First-principles data

wz-AlN:Mg,Hf with 16.7% Mg and 16.7% Hf as percentages of all cation sites, (0001) film, biaxial strain ε = -1%, one Al32Mg8Hf8N48 quasirandom cell, lowest-lying unconstrained +P to −P path found, 48 f.u.
functional: DFT (LDA)
remark: not checked against measurements
ΔEsw (switching barrier): 72.3 meV per formula unit

N2_i molecule in a-In-Ga-Zn-O at an In:Ga:Zn atomic ratio of 4:1:1, mean over near-void sites
functional: HSE06 (relaxed in HSE06) + transition-state theory with r2SCAN prefactors
remark: a learned potential made the glass; not checked against measurements; a lower hop is often missed; one hop doesn't show how mobile it is
decimal logarithm of the lowest-barrier N2 hopping rate per second at 100 °C, charge 0: -13.5
decimal logarithm of the lowest-barrier N2 hopping rate per second at 250 °C, charge 0: -6.1
decimal logarithm of the lowest-barrier N2 hopping rate per second at 400 °C, charge 0: -1.9

cleavage of the Si–O bond by aqueous OH⁻ in the SiF3-OSiH3 cluster model of SiO2, 1 further explicit water, etchant at 1 mol/L, associative path
functional: r2SCAN-D4/SMD//B3LYP-D4
remark: this method missed its lab check; no saddle was found, so a constrained structure stands in for it; with so few waters the separated reactants lie too high, so the etchant seems too reactive
ΔG at 25 °C from the separated reactants to the first transition state (Si–O bond formation with hydrogen transfer): 26.5 kJ/mol

bare monoclinic HfO2(001), surface O atom (bonded to Hf, and to O of the adsorbate; 0.1 Å below the adsorbate-free surface's top heavy atom) beside intact adsorbed RuO4, coverage 0.95 per nm²
functional: HSE06 ΔSCF on r2SCAN+rVV10 geometries
remark: its lab check passed, but had no case like this; the surface is metastable, as it has a lower form; a bond of the surface opens; less sure, as electrons probably drifted into a level that the hole pulls down
O 1s BE (vs. E_vac of the adsorbate-free surface, one-point calibration to experiment): 537.77 eV
ΔBE(O 1s) vs. the substrate peak: 1.72 eV

tetragonal perovskite barium titanium oxide, vanadium substitutional on Ti
functional: DFT-r2SCAN
remark: the perfect host is probably unstable at 0 K
Bader charge on V for defect charge state q = +1: 2.32 e
Bader charge on V for defect charge state q = 0: 2.16 e
Bader charge on V for defect charge state q = -1: 1.95 e
Bader charge on V for defect charge state q = -2: 1.76 e

amorphous Ga-Zn-O with Ga:Zn = 2:1, 16 O atoms (those within 4 Å of the defect) at an O vacancy holding two H (charge 0; as two H on metals; the missing O was bonded to 2 Ga and 1 Zn; nearest metals Ga at 1.7 Å, Zn at 1.8 Å, Ga at 2.1 Å, Ga at 3.0 Å and Ga at 3.3 Å)
functional: DFT-r2SCAN
remark: not checked against measurements; a learned potential made the glass
average defect-induced change in the initial-state O 1s binding energy of the same atoms: -0.10 eV

monoclinic (P21/c) ZrO2 with La on 3.12% of the cation sites and H on 1.56% of the anion sites, stress-free, one quasi-random Zr31LaO63H cell
functional: r2SCAN+rVV10
ECN(H): 2.9
average first-shell bond length of H: 2.091 Å

HCl adsorbed on Si-terminated NiSi2(111) precovered with 9.5 Cl per nm², 1.15 nm² of surface per periodic cell
functional: rev-vdW-DF2
remark: this method missed its lab check on clean surfaces; the surface itself rearranges
adsorption energy E_ads (negative = bound): -0.19 eV
change in adsorbate binding energy from the clean surface (positive = weakened, negative = strengthened): 0.01 eV

bilayer of H-WSeTe (Se-W-Te from the bottom) in AbA CaC stacking, sites labeled bottom to top, uppercase for anions and lowercase for cations
functional: rev-vdW-DF2
remark: not checked against measurements
calculated band gap Eg: 0.8 eV

α-Al2O3(0001), hydroxylated with 5.1 nm⁻² terminal OH and 5.1 nm⁻² bridging OH, reaction O-H* + SiH(NMe2)3 → O-SiH(NMe2)2* + HNMe2 (first ligand exchange), cell cross-section 1.37 nm² parallel to the surface
functional: ωB97M-V//r2SCAN+rVV10
remark: not checked against measurements
adsorption energy before reaction (negative if bound): -1.07 eV
reaction energy after desorption of the gaseous product, relative to the separated reactants: -1.15 eV
E_rxn at the most stable site found (separated products vs. separated reactants): -1.26 eV
energy of reaction from isolated reactants to adsorbed products, before any product desorbs: -1.59 eV
desorption energy of the gas-phase product: 0.44 eV

pristine W(110), ordered monolayer of the carboxylic acid C11H5F17O2 (R-COOH → RCOO* + ½ H2, R = 1H,1H,2H,2H-perfluorodecyl), 2.36 molecules per square nanometre, with 1 in the computational cell
functional: rev-vdW-DF2
remark: this kind of calculation missed its lab check; such changes were mostly too negative; a carboxylate has bent over, and binds through its carbon too
work function shift ΔΦ on coating: -0.09 eV

rocksalt magnesium monoxide, V(Mg)–Sc(Mg) complex, charge +1, spin 1, about C2v symmetry, nucleus: O with 6 Mg at 2.06 to 2.13 Å, 2.94 Å from the atom with the most spin, mean of 2 alike
functional: PBEsol on HSE06 geometries
remark: HSE06, which gave the structure, may spread the hole too far
¹⁷O A_iso: -0.35 MHz
anisotropic ¹⁷O hyperfine coupling constant b (A∥ = a + 2b): -2.78 MHz
eQV_zz/h at the ¹⁷O nucleus: -0.54 MHz
Voronoi spin population of the atom: 0.036 electrons